DFT results

| formula | symmetry | system | functional | result |
|---|---|---|---|---|
| KNaCdSe₂ | I4̄m2, No. 119 | - | SCAN+rVV10 | hole eff. mass (directional harmonic avg.) 0.480 m₀ |
| Al₇P₄Sb₃ | R3m, No. 160 | - | HSE06 hybrid DFT | theoretical minimum vertical band gap 1.133 eV |
| Fe₂Co₃Ge | P3̄m1, No. 164 | -1% uniaxial strain along [0001] | PBEsol+DMFT | largest persistent d-electron local moment in the paramagnet 2.569 μB; maximum short-time (τ = 0) d-shell moment 2.772 μB |
| Zn₂OSe | P3m1, No. 156 | at 1 GPa | N12 | lowest optical phonon frequency at Γ (imaginary shown as negative) 65.90 cm⁻¹ |